YAl₃O₆ in C2/m
functional: GGA-PBE
electron effective mass m*: 0.39 m_e

TlCl in Cmcm, +1% biaxial strain in the (100) plane, other dimensions held
functional: GGA-PBEsol
remark: doubtful
electron effective mass m*: 0.29 m_e
observed: unstrained TlCl (phase not stated): electron mass = 0.551 m_e (polaron mass, at 5 K or lower, cyclotron resonance)

GaAl₆P₇ in Cm, biaxially strained by -3% in the (010) plane, cell otherwise fixed
functional: r2SCAN meta-GGA
electron effective mass m*: 0.32 m_e

Zn3GeO4 in R3m
functional: DFT-LDA
electron effective mass m*: 0.16 m_e

Al5BN6 in P3m1
functional: GGA-PBEsol
electron effective mass m*: 0.35 m_e

ScInYGaN₄ in P2/m, -1.6% uniaxial deformation along [100]
functional: GGA-PBEsol
remark: doubtful: the gap is so narrow that the bands may be inverted
electron effective mass m*: 0.07 m_e

CsRbZrF₆ in P3̄m1, +0.75% uniaxial deformation along [11̄00]
functional: GGA-PBEsol
electron effective mass m*: 3.18 m_e

cubic lanthanum aluminate, biaxially strained by +2% in the (111) plane, cell otherwise fixed
functional: r2SCAN meta-GGA
electron effective mass m*: 0.58 m_e

ordered SnSe₀.₇₅S₁.₂₅ in Cm
functional: DFT-LDA
electron effective mass m*: 0.32 m_e

Cd5SeTe4 in R3m
functional: GGA-PBE
electron effective mass m*: 0.04 m_e

Cd4CCl4 in I4/mmm
functional: LAK
electron effective mass m*: 0.18 m_e

ordered Mg₀.₅Cd₀.₅Si₀.₅Ge₀.₅O₃ in R3, under biaxial strain of +2.25% in the (0001) plane
functional: GGA-PBE
electron effective mass m*: 0.28 m_e

LaYSc₂O₆ in P3m1
functional: GGA-PBEsol
electron effective mass m*: 1.50 m_e

BaSc₂HfO₆ in R32
functional: GGA-PBE
electron effective mass m*: 0.50 m_e

Al₃B₂P₂As₃ in R3m, under biaxial strain of -3% in the (112̄0) plane
functional: GGA-PBE
remark: doubtful: the gap is so narrow that the bands may be inverted
electron effective mass m*: 0.41 m_e

Pb4S2SeTe in R3m
functional: GGA-PBE
remark: doubtful
electron effective mass m*: 0.14 m_e

CuSe₂NbO₇ in Cmcm
functional: PBE+D3(BJ)
remark: doubtful: the gap is so narrow that the bands may be inverted
electron effective mass m*: 1.00 m_e

wurtzite Si₀.₅Ge₀.₅, biaxially strained by +4.5% in the (0001) plane, cell otherwise fixed
functional: GFN1-xTB (tight binding)
electron effective mass m*: 0.14 m_e

ordered CuInS₁.₅Se₀.₅ in C2
functional: mBJ
electron effective mass m*: 0.14 m_e

brucite-type MnH₂O₂
functional: rev-vdW-DF2
remark: not the ground state
electron effective mass m*: 0.40 m_e

ZnF2 in Pbcn
functional: GLLB-SC
electron effective mass m*: 0.50 m_e

ordered Sc₀.₈In₀.₂N in C2/m, biaxially strained by +2% in the (001) plane, cell otherwise fixed
functional: GGA-PBEsol
electron effective mass m*: 0.44 m_e

BaCaTi2O6 in Fm-3m
functional: rSCAN
electron effective mass m*: 0.61 m_e

ZrPtS₂Se₂, atomically thin sheet, uniaxial strain εxx = +1.5%, x ∥ shortest lattice vector
functional: MS2
electron effective mass m*: 0.41 m_e

CdMnSeTe in R3m, spin-polarized, FM
functional: GGA-PBEsol
electron effective mass m*: 0.77 m_e

ordered Ge₀.₅Si₀.₅O₂ in P2
functional: GGA-PBE
electron effective mass m*: 0.50 m_e

Cs₄BiTaCl₁₂ in R3̄m, under biaxial strain of +1% in the (0001) plane
functional: r2SCAN+D3(BJ)-ATM
remark: doubtful: the result may have an error that comes from the set-up or the analysis
electron effective mass m*: 4.21 m_e

ZrPtS₄ in P2/m, under biaxial strain of -0.75% in the (100) plane
functional: r2SCAN meta-GGA
electron effective mass m*: 0.44 m_e

InGa₂BN₄ in Cm
functional: GGA-PBEsol
electron effective mass m*: 0.19 m_e

Ga3AlO6 in Cm, +1.5% uniaxial strain along [001]
functional: GLLB-SC
electron effective mass m*: 0.32 m_e

RbMg₄YAs₄ in P2/m
functional: LAK
electron effective mass m*: 0.37 m_e

ordered Mg₀.₅Zn₀.₅O in Cm, under biaxial strain of -0.5% in the (010) plane
functional: GGA-PBEsol
electron effective mass m*: 0.26 m_e